DFT results

Formula; System; Functional; Remark; Result
low-cristobalite SiO2(101) carrying 4.9 single silanol (≡Si–OH) sites per nm²; "etch step (*O)HfF3 + HCl(g) → *OH + HfClF3(g) (HCl breaking the last Hf-O back bond; once the site has reacted with 2 HF; Hf in place of the reacting Si atom; the site also has a dative bond to *OH), cell area 1.63 nm²"; HSE06-D3(BJ)//r2SCAN+rVV10; "the reference surface relaxed to a lower form; the saddle covers only a later part of the step"; calculated gap of the thin slab with its surface states (at the transition state) 7.47 eV
clean alpha-Al2O3 (0001); reaction SiMe2(NMe2)2 → SiMe2(NMe2)* + NMe2* (dissociative adsorption), 1.37 nm² supercell; RPBE//r2SCAN+rVV10; not checked against measurements; "adsorption energy before reaction (negative if bound) -0.46 eV; reaction energy (from the separated reactants to the product) -0.68 eV; reaction energy (from the separated reactants to the product, at the best site found) -0.96 eV"
H2O/2OH defect from one additional water molecule in amorphous In-Ga-Zn-O (cation composition 5:1:3); charge 0, as two hydroxyls, with O bonded to In at 2.09 Å, In at 2.21 Å, and O bonded to Zn at 2.06 Å, In at 2.16 Å, In at 2.45 Å; r²SCAN; a learned potential made the glass; "highest harmonic wavenumber of the defect's atoms, with the host held 3673 cm-1; mean Bader charge of that O -1.27 e"
wurtzite AlN with Zn on 12.5% of the cation sites and Mo on 4.17% of the cation sites; stress-free, one quasi-random Al40Zn6Mo2N48 cell; r2SCAN+rVV10; the gap is narrow, which makes responses unsure; "effective polar phonon frequency (perpendicular to c) 614 cm-1; effective polar phonon frequency (along c) 545 cm-1"